Computed values

the molybdenum-containing Σ = 3 (111)[1-10] symmetrical tilt (coherent twin) boundary in face-centred cubic Ir (substituting for Ir, 3.12 solute atoms per nm²) was studied in PBEsol + Landauer transport (remark: the same calculation in r2SCAN missed its lab check on pure metals' clean boundaries; may not be converged), where its excess specific resistance relative to the clean boundary equals 0.163 fΩ m², its RA equals 0.260 fΩ m², its mean electron reflection probability equals 33.2 % and its Landauer conductance per unit cross-sectional area equals 1.276 ×10¹⁵ S/m².

Within LAK + Landauer transport, H at the [1-10]-tilt Σ11 (332) symmetric grain boundary in fcc Cu (interstitial, 0.83 solute atoms per nm²) (remark: the same calculation in r2SCAN missed its lab check on pure metals' clean boundaries; may not be converged) is found to have an excess specific resistance relative to the clean boundary of 0.019 fΩ m², a RA of 0.205 fΩ m², a mean electron reflection probability of 18.7 % and a Landauer conductance per unit cross-sectional area of 0.9108 ×10¹⁵ S/m².

Within LAK + Landauer transport, F impurity at the bcc W Σ9 (114)[1-10] symmetric tilt GB (interstitial, 4.69 solute atoms per nm²) (remark: the same calculation in r2SCAN missed its lab check on pure metals' clean boundaries; the solute changed the boundary's structure; may not be converged) is found to have an excess specific resistance relative to the clean boundary of 0.55 fΩ m², a RA of 2.09 fΩ m², a mean electron reflection probability of 61.5 % and a Landauer conductance per unit cross-sectional area of 0.2943 ×10¹⁵ S/m².

Within r2SCAN + Landauer transport, Ru at the Σ9 (221)[1-10] symmetric tilt grain boundary in fcc Rh (substituting for Rh, 2.31 solute atoms per nm²) (remark: this method missed its lab check on pure metals' clean boundaries; may not be converged) is found to have an excess specific resistance relative to the clean boundary of 0.035 fΩ m², a RA of 0.440 fΩ m², a mean electron reflection probability of 49.8 % and a Landauer conductance per unit cross-sectional area of 1.133 ×10¹⁵ S/m².

Ni at the Σ7 (321)[-111] symmetric tilt grain boundary in bcc Mo (substituting for Mo, 1.08 solute atoms per nm²) was studied in r2SCAN + Landauer transport (remark: this method missed its lab check on pure metals' clean boundaries; may not be converged), where its excess specific resistance relative to the clean boundary equals 0.084 fΩ m², its RA equals 0.850 fΩ m², its mean electron reflection probability equals 50.3 % and its Landauer conductance per unit cross-sectional area equals 0.5921 ×10¹⁵ S/m².